r²SCAN+U+rVV10 predicts that the (110) surface of Mn(SO4)2 [C2/m] (ending in O over O and S) has an outward displacement of the outermost O atoms relative to the slab centre of 0.01 Å.
DFT-r2SCAN gives the (110) surface of ZnAs2 [P21/c] (ending in 2 Zn over As) a mean in-plane tensile surface stress of 0.0 N/m.
DFT-HSE06 predicts that a germanium vacancy in tetragonal Zn₂GeSiP₄ [I4̄] (remark: further charges may be stable) has an ε(+2/+1) − E_v of 0.43 eV, an E_c − ε(+2/+1) of 1.45 eV, an ε(+1/0) − E_v of 0.71 eV, an E_c − ε(+1/0) of 1.17 eV, an ε(0/-3) − E_v of 1.76 eV and an E_c − ε(0/-3) of 0.13 eV.
r²SCAN with HSE06 band edges predicts that a magnesium dopant on a copper site in triclinic Cu₂WO₄ [P1̄] (2i site at (0.22, 0.7, 0.4)) (remark: further charges may be stable) has an ε(+1/0) − E_v of 1.68 eV and an E_c − ε(+1/0) of 0.66 eV.
DFT-r2SCAN gives the orthorhombic Ag₂RhF₅ (0 1 0) surface [Cmcm] (outermost layer 2 F, subsurface 2 Ag) an E_surf of 0.37 J m⁻².
DFT-r2SCAN predicts that the tetragonal TaRu (1 0 0) surface (outermost layer a half-occupied layer of Ru, subsurface Ta) has a vacuum work function of 3.94 eV.
DFT-HSE06 predicts that the rhombohedral CoSn(BO₃)₂ (0001) surface [R3̄] (outermost layer a half-occupied layer of Co, subsurface BO₃, from the bulk band edges) has a CBM depth below vacuum of 1.83 eV.
DFT-r2SCAN predicts that a neutral Cu vacancy in Ca2CuFeO3Se [P4/nmm] (Cu-rich) (remark: Another defect let the crystal relax to a form that is 2 meV per atom lower, so the crystal is unstable at 0 K, and these numbers are for the undistorted form) has a ΔE_f of 0.01 eV.
r²SCAN+rVV10 predicts that the (110) surface of stannite Cu2HgSiTe4 [I-42m] (ending in Te over 2 Cu) has a vacuum work function of 5.18 eV.
r²SCAN with HSE06 band edges gives a nitrogen dopant on a germanium site in tetragonal Al₂GeSe [I4̄2d] (under the most favorable growth conditions for the defect) a formation energy E_f of the defect with charge +1 for a Fermi level at the top of the valence band of 1.51 eV, a formation energy E_f of the defect with charge 0 for a Fermi level at the top of the valence band of 2.97 eV and a formation energy E_f of the defect with charge -1 for a Fermi level at the top of the valence band of 3.91 eV.
DFT-r2SCAN gives cubic Y₃GaC [Pm3̄m] a cell volume per atom of 22.9 Å^3/atom.
DFT-r2SCAN predicts that the rhombohedral Y₆ZrO₁₂ (213̄1) surface [R3̄] (outermost layer O (out of 3 O), subsurface 3 O and O, from the bulk band edges) has a CBM depth below vacuum of 5.84 eV.
DFT-HSE06 predicts that the (331) surface of SrCaAuBi [F-43m] (ending in half a plane of Au over Ca, from the bulk band edges) has a valence band maximum below the vacuum level of 3.26 eV.
DD-RSH-CAM predicts that Mg on Al's site in MgAl2O4 spinel [Fd-3m] (remark: further charges may be stable) has a zero-phonon line (ZPL) for electron capture at q = 0 of 6.89 eV, a lattice relaxation energy for electron capture by the 0 charge state of 1.72 eV, a mean energy of the phonons coupled to electron capture by a center of charge 0 of 71 meV, a Huang–Rhys factor S (lower bound, electron capture, q = 0) of 24.2, a classical ΔE_b for nonradiative electron capture at charge 0 of 3.90 eV and an E_em (radiative e⁻ capture, initial charge 0) of 5.17 eV.
DFT-r2SCAN gives the vacancy–boron complex (V_Si–B_C) in zinc blende SiC (remark: B_C–v_Si(+1) can rearrange into a lower defect; B_C–v_Si(0) can rearrange into a lower defect) an ε(+1/0) − E_v of -0.05 eV.
r²SCAN+rVV10 predicts that a self-trapped hole (STH) in monoclinic CsOH·3H₂O [P2₁/c] has a trapping energy E_trap of 1.72 eV, an energy level above the valence band maximum of 4.01 eV and a lattice distortion energy of 2.29 eV.
DFT-HSE06 gives a random alloy of La0.75Y0.25NbO4 [C2/c] a conduction band edge near k = (0.11, 0.01, 0.38) relative to the VBM of 5.38 eV, a conduction band edge near k = (0.01, 0, 0.31) relative to the VBM of 5.47 eV and a conduction band edge near k = (0.8, 0, −0.34) relative to the VBM of 5.56 eV.
DFT-r2SCAN gives the orthorhombic ScPtGa (0 0 1) surface [Pnma] (outermost layer Sc, subsurface Pt) a vacuum work function of 3.61 eV.
DFT-HSE06 gives a gold dopant on a zirconium site in polar orthorhombic ZrO₂ an ε(-2/-3) − E_v of 3.30 eV and an E_c − ε(-2/-3) of 2.20 eV.
DFT-HSE06 predicts that the trigonal Fe₂ScF₉ (011̄1) surface [P3̄m1] (outermost layer a half-occupied layer of F, subsurface Fe₂ScF₆, from the bulk band edges) has a valence band maximum below the vacuum level of 11.69 eV.
r²SCAN with HSE06 band edges gives S on Se's site in ullmannite-type IrSbSe [P213] (in the growth that favours it most) a formation energy (E_F = E_g/2) of 0.10 eV.
DFT-r2SCAN predicts that the hexagonal PrCuCd (112̄1) surface [P6̄2m] (outermost layer a half-occupied layer of CuCd, subsurface 2 Cu and, on the other side, outermost layer a half-occupied layer of CuCd, subsurface Pr) has a mean surface energy γ of 1.04 J m⁻² and an average tensile surface stress (τ_11 + τ_22)/2 of 0.6 N/m.
DFT-r2SCAN predicts that the trirutile CrTa₂O₆ (0 0 1) surface [P4₂/mnm] (outermost layer a half-occupied layer of CrO₂, subsurface TaO₂) has an atom-projected moment m of the Cr atoms closest to the surface of 3.21 μB.
r²SCAN+rVV10 with HSE06 band edges predicts that a selenium vacancy in hexagonal ordered W₀.₅Mo₀.₅Se₂ [P6̄m2] (2i site, fractional coordinates 2/3, 1/3, 0.37, growth regime where this defect forms most readily) has a formation energy E_f of the defect with charge 0 for a Fermi level at the top of the valence band of 2.16 eV, a formation energy E_f of the defect with charge -1 for a Fermi level at the top of the valence band of 3.04 eV and a formation energy E_f of the defect with charge -2 for a Fermi level at the top of the valence band of 4.70 eV.